Calculated properties

We ran HSE06 on tetragonal LaPdP (I4₁md) and found that its formation energy from the elements is -1.50 eV/atom.

We ran PBEsol on rhombohedral HfSn₂Se₆ (R3̄) (remark: doubtful: it includes the strain energy of another functional's geometry) and found that its formation energy from the elements is -0.61 eV/atom.

We ran MACE-MPA-0 (machine-learned potential) on CdHg2In3Sb3Se3 (Cm) and found that its formation energy from the elements is -0.26 eV/atom.

When PdS6F2 (C2/m) is calculated with LDA (remark: doubtful: it includes the strain energy of another functional's geometry), the formation energy from the elements is -0.56 eV/atom.

When orthorhombic NiAuIn (Imma) is calculated with PBEsol, the formation energy from the elements is -0.14 eV/atom.

When monoclinic FrBrCl (C2/m) is calculated with PBEsol, the formation energy from the elements is -1.42 eV/atom.

When rhombohedral MgHgO₂ (R3̄m) is calculated with r2SCAN, the formation energy from the elements is -1.69 eV/atom.

We ran PET-OMat-S (machine-learned potential) on orthorhombic Zn₄Al (Cmmm) and found that its formation energy from the elements is 0.08 eV/atom.

When orthorhombic InAlB₂Sb₂P₂ (Pmm2) is calculated with PET-MAD-S 1.6 (machine-learned potential), the formation energy from the elements is 0.09 eV/atom.

We ran WC on trigonal In₃GaB₂As₆ (P3m1) (remark: doubtful: it includes the strain energy of another functional's geometry) and found that its formation energy from the elements is 0.13 eV/atom.

We ran HSE06 on tetragonal TaNb₅Ir₂ (I4/mmm) and found that its formation energy from the elements is -0.34 eV/atom.

We ran r2SCAN on IrSnTe (P21/c) and found that its formation energy from the elements is -0.39 eV/atom.

When tetragonal RbAgC₂ (P4/mmm) is calculated with r2SCAN, the formation energy from the elements is 0.27 eV/atom.

When FrKBr2 (R-3m) is calculated with AM05, the formation energy from the elements is -1.74 eV/atom.

We ran OFR2 on trigonal Pd₃MgIn₂ (P3̄m1) and found that its formation energy from the elements is -0.62 eV/atom.

When trigonal IrSF (P3m1) is calculated with PBEsol+D3(BJ)-ATM+SOC, the formation energy from the elements is -0.80 eV/atom.

We ran LDA on tetragonal Mg₂PdH₄ (I4/mmm) (remark: doubtful: it includes the strain energy of another functional's geometry) and found that its formation energy from the elements is -0.34 eV/atom.

When rhombohedral GeSiCSn (R3m) is calculated with HSE06, the formation energy from the elements is 0.39 eV/atom.

We ran HSE06 on hexagonal TiLi₂ (P6/mmm) and found that its formation energy from the elements is 0.41 eV/atom.

We ran PET-MAD-S 1.6 (machine-learned potential) on BaAuIn (P-6m2) and found that its formation energy from the elements is -0.70 eV/atom.

We ran r2SCAN on orthorhombic Y₂BC₃ (Imm2) and found that its formation energy from the elements is 0.12 eV/atom.

When orthorhombic K₂Tl₂SeS₃ (Fmm2) is calculated with PET-OMAD-S (machine-learned potential), the formation energy from the elements is -0.63 eV/atom.

We ran AM05 on tetragonal CaMgCu (P4/nmm) (remark: doubtful: it includes the strain energy of another functional's geometry) and found that its formation energy from the elements is -0.04 eV/atom.

We ran LDA on orthorhombic Ba₂TaNO₃ (Cmcm) (remark: doubtful: it includes the strain energy of another functional's geometry) and found that its formation energy from the elements is -2.88 eV/atom.

We ran SOGGA11 on Mo4ZnSiC2 (P-6m2) and found that its formation energy from the elements is -0.22 eV/atom.

We ran MS2 on tetragonal Al₂SiS (I4̄2d) (remark: doubtful: it includes the strain energy of another functional's geometry) and found that its formation energy from the elements is -0.47 eV/atom.

We ran LDA on CsRb2Na3As2 (R-3m) and found that its formation energy from the elements is -0.36 eV/atom.

We ran PBEsol on tetragonal YLuPAsO₈ (I4̄m2) and found that its formation energy from the elements is -2.76 eV/atom.

We ran HSE06 on cubic Li₂CdIn (F4̄3m) and found that its formation energy from the elements is -0.33 eV/atom.

When triclinic Ag₂InAlO₂Se₂ (P1) is calculated with MACE-MPA-0 (machine-learned potential), the formation energy from the elements is -0.98 eV/atom.

When tetragonal PtAuSn₄ (P4/mmm) is calculated with GAM, the formation energy from the elements is -0.17 eV/atom.

When rhombohedral Pb₂SnI₆ (R3̄m) is calculated with rev-vdW-DF2, the formation energy from the elements is -0.91 eV/atom.